Relaxed structures from a DFT study of a free-standing 1.17 nm thick (10-10) film of Ru (P63/mmc); 10 atomic layers, both faces Ru-terminated and cut 0.78 Å above the next layer, with 8.7 H atoms/nm² adsorbed in an ordered layer on the top face

They can include metastable forms, forms that only their symmetry keeps from distorting, and reference structures, such as a clean host or a free molecule. Many lattices were held, and may come from another functional.

A film (1 H and 10 Ru atoms), relaxed in PBEsol:
11
Lattice="2.7087 0 0 0 4.2646 0 0 0 25.2" pbc="T T F"
Ru 1.362 1.217 7.765
Ru 0.008 3.347 8.419
Ru 0.007 1.213 9.965
Ru 1.361 3.351 10.72
Ru 1.359 1.223 12.305
Ru 0.005 3.351 13.054
Ru 0.003 1.221 14.639
Ru 1.357 3.353 15.394
Ru 1.357 1.227 16.948
Ru 0.002 3.384 17.589
H 0.005 1.661 18.227

A film (1 H and 10 Ru atoms), relaxed in PBEsol:
11
Lattice="2.7087 0 0 0 4.2646 0 0 0 25.2" pbc="T T F"
Ru 1.316 1.151 7.666
Ru 2.67 3.285 8.319
Ru 2.671 1.153 9.863
Ru 1.317 3.282 10.621
Ru 1.318 1.154 12.201
Ru 2.672 3.292 12.961
Ru 2.673 1.159 14.54
Ru 1.319 3.287 15.281
Ru 1.321 1.172 16.827
Ru 2.674 3.269 17.528
H 1.321 4.123 18.431

A film (1 H and 10 Ru atoms, net moment 0.1 μB), relaxed in r2SCAN:
11
Lattice="2.7087 0 0 0 4.2646 0 0 0 25.2" pbc="T T F"
Ru 1.274 1.073 7.645
Ru 2.629 3.202 8.329
Ru 2.629 1.07 9.873
Ru 1.274 3.206 10.645
Ru 1.274 1.071 12.229
Ru 2.629 3.198 13.009
Ru 2.629 1.066 14.593
Ru 1.274 3.203 15.344
Ru 1.274 1.053 16.895
Ru 2.629 3.213 17.635
H 1.274 2.481 18.607

A film (1 H and 10 Ru atoms, net moment 0.5 μB), relaxed in r2SCAN:
11
Lattice="2.7087 0 0 0 4.2646 0 0 0 25.2" pbc="T T F"
Ru 1.361 1.075 7.575
Ru 0.007 3.209 8.256
Ru 0.007 1.08 9.804
Ru 1.361 3.209 10.575
Ru 1.361 1.077 12.163
Ru 0.007 3.214 12.928
Ru 0.007 1.086 14.523
Ru 1.361 3.218 15.283
Ru 1.361 1.081 16.854
Ru 0.007 3.186 17.503
H 0.007 0.625 18.146
